Calculated properties

| Crystal | Theory | Remark | Result |
|---|---|---|---|
| P213 PtAl(111) on Fm-3m Mg2Ge(111) | r2SCAN+rVV10 | this method failed a lab check: work of separation | work of separation 2.02 J/m² |
| NbP(001) (I41md)/GaAs(110) (F-43m) | r2SCAN+rVV10 | this method failed a lab check: work of separation | work of separation 1.29 J/m² |
| MoN(11-20) (P63mc)/GeO2(10-10) (P3121) | r2SCAN+rVV10 | this method failed a lab check: work of separation | work of separation 2.49 J/m² |
| CuPd(110) on berlinite-type AlPO4(10−12) | r2SCAN+rVV10 | this method failed a lab check: a work of adhesion's change between two substrates | work of separation 0.69 J/m²; work of adhesion (at most twice the metal's surface energy) 0.69 J/m²; contact angle 130 degrees |
| Er(10-11) (P63/mmc)/Zr2Se(010) (Pnnm) | r2SCAN+rVV10 | - | work of separation 2.71 J/m²; shortest distance across 2.89 Å; contact potential -0.48 eV |
| CuAu(101) on SiO2(111) (α-cristobalite type) | r2SCAN+rVV10 | this method failed a lab check: a work of adhesion's change between two substrates | work of separation 0.24 J/m²; work of adhesion (at most twice the metal's surface energy) 0.24 J/m² |
| HfO2(010) (Pbca)/Sr2B2O5(101) (P21/c) | r2SCAN+rVV10 | - | work of separation 1.28 J/m²; interface dipole 5.18 eV |
| AlGaAs2(001) (P-4m2) [zincblende (100)]/PtP2(100) (Pa-3) | r2SCAN+rVV10 | - | work of separation 1.73 J/m² |
| CuAu(101) on lithium niobate-type LiTaO3(11−20) | r2SCAN+rVV10 | this method failed a lab check: a work of adhesion's change between two substrates | work of separation 1.07 J/m²; work of adhesion (at most twice the metal's surface energy) 1.07 J/m²; contact angle 104 degrees |
| Y2MoO6(100) (C2/c)/AlP(100) (F-43m) | r2SCAN+rVV10 | - | work of separation 1.29 J/m² |
| Al(111) (Fm-3m)/AuSn(0001) (P63/mmc) | r2SCAN+rVV10 | - | work of separation 1.88 J/m² |
| TaAs(001) (I41md)/VNi3(001) (I4/mmm) | r2SCAN+rVV10 | the work of separation and contact potential missed their lab checks | work of separation 3.82 J/m²; shortest distance across 2.34 Å |